Calculated properties

PBE0-D3(BJ)//ωB97X-D3(BJ) gives HfClBr2 → HfBr2 + Cl (gas phase) (remark: not checked against measurements) a bond dissociation energy at 0 K of 5.23 eV. PBE0-D3(BJ)//ωB97X-D3(BJ) predicts that gaseous FeCl3 (name: iron trichloride) (remark: not checked against measurements; a ground state's spin is unsure) has an adiabatic ionization energy of 10.99 eV. rev-vdW-DF2 gives adsorbed MoO(OH)Br2 on Si-terminated tetragonal MoSi2(112) (remark: the surface itself rearranges) a longest Mo-O bond length within the adsorbate of 2.32 Å and a O-H bond length within the adsorbate of 0.99 Å. RPBE + dilute-defect thermodynamics gives a native Al interstitial in Re2Al (I4/mmm) (Al–Re dumbbell centred on a Re lattice site, axis close to ⟨01-1⟩) (remark: not checked against measurements) an effective (Arrhenius) formation energy at 300 °C (stoichiometric crystal) of 7.16 eV, an effective (Arrhenius) formation energy at 300 °C (0.2 at.% excess Al) of 6.28 eV and an effective (Arrhenius) formation energy at 300 °C (0.2 at.% excess Re) of 8.04 eV. r2SCAN + a Boltzmann size-effect model predicts that LuOs2 (P63/mmc) ((10-10) single crystal, transport along [-12-10], fully diffuse surface scattering (p = 0)) (remark: not checked against measurements; its bulk resistivity comes from a calculation that missed its lab check; the mean free path is too short for Boltzmann transport to be reliable) has a thin-film resistivity at 295 K (5 nm thick) of 132 μΩ cm, a thin-film resistivity at 295 K (10 nm thick) of 124 μΩ cm and a thin-film resistivity at 295 K (20 nm thick) of 120 μΩ cm. r2SCAN ΔSCF on r2SCAN+rVV10 geometries predicts that an N atom (bonded to 2 C and Si; one of 2 alike) of intact adsorbed SiH(NMe2)3 on clean NiSi(010) surface (indexed in Pnma with b as the shortest axis) (adsorbate coverage of 0.89 per nm²) (remark: its lab check passed, but had no case like this; the thin slab distorts; the surface is metastable, as it has a lower form; at best metastable, as a reacted form is lower; the hole is probably overscreened in this small cell) has a core-level N 1s binding energy (from the Fermi level, calibrated to one measured line) of 398.84 eV. HSE gives interstitial Re in diamond cubic elemental silicon (charge 0, spin 1/2, about D2 symmetry, nucleus: Si with 4 Si at 2.35 to 2.39 Å and 1 Re at 2.72 Å, 2.72 Å from the atom with the most spin, mean of 2 alike, the lower in isotropic coupling's size of 2 such) (remark: sensitive to the k-mesh; rough, as it's sensitive to the k-mesh; the isotropic part lacks core polarization) an isotropic ²⁹Si hyperfine coupling a of 13.0 MHz and an axial ²⁹Si hyperfine coupling b (A∥ = a + 2b) of -0.65 MHz. r2SCAN ΔSCF on r2SCAN+rVV10 geometries predicts that a surface Ga atom (bonded to 3 N, and to N of the adsorbate; 1.8 Å below the adsorbate-free surface's top heavy atom) beside the adsorbed product of the step NH2* + aniline → NHPh* + NH3 on GaN(10-10) surface with every topmost Ga capped by one NH2 and every topmost N by one H (adsorbate coverage of 1.01 per nm²) (remark: its lab check passed, but had no case like this; its calibration, in a metal, may not carry over; the product may have lower forms) has a core-level Ga 2p3/2 binding energy (from the vacuum level of the adsorbate-free surface, calibrated to one measured line) of 1121.13 eV. B2GP-PLYP-D3(BJ)//ωB97X-D3(BJ) predicts that gaseous Te(OMe)2 (name: dimethoxotellurium) (remark: not checked against measurements) has a vertical ionization energy of 8.16 eV, an adiabatic ionization energy of 7.86 eV, an adiabatic electron affinity of 1.14 eV and an anion vertical detachment energy of 2.60 eV. r²SCAN gives H_i defect in amorphous In-Sn-Zn oxide, cation ratio In:Sn:Zn = 3:1:2 (145-atom cell, configuration 1) (remark: a learned potential made the glass; the activation energy is too high, to judge by measurements) a long-range migration barrier from the deepest site (charge +1) of 1.21 eV. PBE0-D3(BJ)/SMD//B3LYP-D4 with no outer waters predicts that the aqueous conversion of [ZrF3(OH)2(H2O)]⁻ (octahedral, singlet) to [ZrF3(OH)2]⁻ (trigonal bipyramidal, singlet) (balanced by liquid water) (remark: not checked against measurements) has a standard Gibbs energy change at 25 °C of 4.7 kJ/mol. HSE06 ΔSCF on r2SCAN+rVV10 geometries predicts that an O atom (bonded to H and C, and to Hf of the surface; donating an H bond to O) of intact adsorbed iPrOH on clean m-HfO2(-111) (adsorbate coverage of 0.76 per nm²) (remark: its lab check passed, but had no case like this) has a core-level O 1s binding energy (from the vacuum level of the adsorbate-free surface, calibrated to one measured line) of 537.69 eV and a core-level O 1s binding-energy shift (relative to the substrate's own line) of 2.20 eV.